Calculated properties

With ωB97M-V/C-PCM//B3LYP-D4, we obtain for the aqueous oxidation of the Si-Si bond of Si(SiH3)(OH)2-SiH3 (a cluster model of silicon) by H2O2 with F⁻ (3 further explicit waters, etchant at 1 mol/L, its parts already together, multistep oxidation) (remark: this method missed its lab check) a Gibbs free energy of activation ΔG‡ at 25 °C for the greatest climb from the reactants or any previously reached minimum of 49.0 kJ/mol and a log10 of the reaction rate per bond in 1/s from the Eyring equation at 25 °C with the preassociated etchant complex at 1 M of 4.2.
With HSE06, we obtain for wurtzite Al0.67Sc0.33N with Gd on 16.7% of the cation sites (stress-free, one quasi-random Al24Sc16Gd8N48 cell) (remark: this method missed its lab check; 4f levels left out) a theoretical band gap (counting any defect levels) of 3.87 eV.
Calculations on the gas-phase reaction Al(C2H5)2(CH3O) → AlH(C2H5)2 + HCHO with transition-state theory on CCSD(T)//PBE0-D3(BJ) with Lindemann falloff (remark: the same calculation in ωB97M-V missed its lab check on main-group rates; the saddle lies below the separated products) yield a log10 k(T, p) in s⁻¹ for T = 300 °C, p = 100 Pa, bath gas N$_{2}$ of -4.5.
Calculations on TiF$_{2}$* + H* -> TiF* + HF* on Si/Ti-terminated Ti$_{5}$Si$_{3}$ (0001) with harmonic transition-state theory on optB88-vdW//rev-vdW-DF2 (remark: the same calculation in rev-vdW-DF2 missed its lab check on barriers; the program warned about an electronic state) yield a log10(k$_{f}$/s⁻¹) at 200 °C, per site at unit coverages of -19.9, a log10(k$_{f}$/s⁻¹) at 300 °C, per site at unit coverages of -14.0, a log10(k$_{f}$/s⁻¹) at 400 °C, per site at unit coverages of -9.9 and a common logarithm of the rate constant of the back reaction in s⁻¹ per site, at 300 °C and unit coverages of 12.9.
With B3LYP-D4/C-PCM, we obtain for Ge–Si bond cleavage in Ge(SiH$_{3}$)(OH)$_{2}$-SiH$_{3}$ (a cluster model of SiGe) by NH$_{3}$ in aqueous solution (1 M etchant, +3 explicit H2O, direct reaction, no adduct formed) (remark: this method missed its lab check; ωB97M-V's barriers for Ge and SiGe are far above those from measured etch rates) a ΔG at 25 °C from the lower to the upper of the two points defining the ωB97M-V barrier of 136.5 kJ/mol.
With LDA, we obtain for polar orthorhombic (Pca21) Hf$_{0.5}$Zr$_{0.5}$O$_{2}$ with Ca on 6.25% of the cation sites and W on 6.25% of the cation sites (fully relaxed, one Hf$_{14}$Zr$_{14}$Ca$_{2}$W$_{2}$O$_{64}$ SQS, uniform switching through the tetragonal P4_2/nmc structure) (remark: the same calculation in r2SCAN+rVV10 missed its lab check; real films switch at far lower fields) an intrinsic coercive field from the maximum slope of the switching path, forward of 10.6 MV/cm and an intrinsic E$_{c}$ from the steepest slope of the path (backward) of 11.2 MV/cm.
Calculations on the point defect $\mathrm{Si_{As}}$ in zincblende GaAs (q = -1) with r2SCAN (remark: such values missed their lab check; one k-point can split like atoms by about 0.3 eV) yield an As 3d core-electron binding energy shift ΔCEBE referenced to defect-free bulk (initial-state model, mean of 11 atoms at a distance of 4.0 Å from the defect centre) of -0.27 eV.
Calculations on the reaction C$_{2}$H$_{5}$* + O* → C$_{2}$H$_{4}$* + OH* on the W(110) surface with rev-vdW-DF2 yield a C–H distance in the transition state, breaking bond of 1.66 Å, a d$_{TS}$(H-O), forming bond of 1.18 Å, a modulus of the imaginary harmonic frequency of the transition structure on a rigid slab of 1126 1/cm, a transition-state net Bader charge of the adsorbate of -1.52 e and a ZPVE correction to the forward barrier height of -0.17 eV.